First-principles data

We ran r2SCAN meta-GGA on MgMnNiRh (F-43m) and found that its interband ε2 at 3 eV is 11 and its interband ε2 at 5 eV is 7.4.
When monoclinic AgBiSn2Se4 (P2/m) is calculated with r²SCAN+rVV10 (remark: metallic, and in good metals electrons carry most of the heat), the Pugh ratio (K/G) is 2.54, the longitudinal sound velocity vL is 3.62 km/s, the transverse speed of sound is 1.84 km/s, the average speed of sound is 2.06 km/s, the characteristic Debye temperature Θ is 208 K and the theoretical minimum κL is 0.47 W/mK.
We ran r2SCAN meta-GGA on orthorhombic Ta11W (Cmmm) and found that its elastic stiffness C11 is 306 GPa, its elastic stiffness C12 is 155 GPa, its elastic stiffness C13 is 170 GPa, its elastic stiffness C22 is 305 GPa, its elastic stiffness C23 is 168 GPa and its elastic stiffness C33 is 289 GPa.
When orthorhombic CaPd2Zn10 (Fmmm) is calculated with r2SCAN meta-GGA, the perceptual lightness L* is 89, the a* (CIELAB colour) is 1, the CIE b* is 7 and the colour coordinate C* (CIELAB) is 7.
When AlCrTiO6 (P42nm) is calculated with r²SCAN+U, the site-projected magnetic moment of Cr is 1.14 μ_B.
When tetragonal Y5Pd4Ga (P4/mmm) is calculated with r2SCAN meta-GGA, the first-neighbor distance r(Y–Pd) is 3.02 angstrom and the first-neighbor distance r(Y–Ga) is 3.09 angstrom.
We ran r2SCAN meta-GGA on tetragonal Th2Ni4ZnSi3 (P-4m2) and found that its electric field gradient (EFG) Vzz at thorium nuclei is 11.5 ×10²¹ V/m², its EFG asymmetry parameter η at the Th site is 1, its magnitude of the Th quadrupole coupling constant is 868 MHz, its highest ν_NQR(Th) is 230 MHz, its electric field gradient (EFG) Vzz at zinc nuclei is 1.82 ×10²¹ V/m² and its EFG asymmetry parameter η at the Zn site is 0.00.
We ran r2SCAN meta-GGA on hexagonal Mg3Ir3CuGa2 (P-62m) and found that its small-sphere absorption in water over the 400–700 nm range is 17 μm²/μm³ and its small-sphere absorption in water over the 700–1350 nm range is 6.2 μm²/μm³.
We ran r2SCAN meta-GGA on orthorhombic Cu4Au3Ga (Immm) and found that its calculated bandgap energy is 0.00 eV.
We ran r²SCAN+U on cubic LaZn3Ti4O12 (Im-3) and found that its electric field gradient (EFG) Vzz at lanthanum nuclei is 0.00 ×10²¹ V/m², its electric field gradient (EFG) Vzz at zinc nuclei is 15.3 ×10²¹ V/m², its EFG asymmetry parameter η at the Zn site is 0.10, its magnitude of the Zn quadrupole coupling constant is 45.1 MHz, its highest ν_NQR(Zn) is 13.5 MHz and its electric field gradient (EFG) Vzz at titanium nuclei is -1.99 ×10²¹ V/m².
We ran r2SCAN meta-GGA on orthorhombic Sc3Pt4In4 (Immm) and found that its small-sphere absorption in water over the 400–700 nm range is 20 μm²/μm³ and its small-sphere absorption in water over the 700–1350 nm range is 4.1 μm²/μm³.
When triclinic Na2B2O4(OH)4·6H2O (P-1) is calculated with r²SCAN+rVV10, the 1s-projected electron count per H site in the occupied bands is 0.4, the H 1s-band center vs. VBM (occupied states) is -6.82 eV, the 2p-projected electron count per B site in the occupied bands is 1.0, the B 2p-band center vs. VBM (occupied states) is -5.85 eV, the 2p-projected electron count per O site in the occupied bands is 4.8 and the O 2p-band center vs. VBM (occupied states) is -3.64 eV.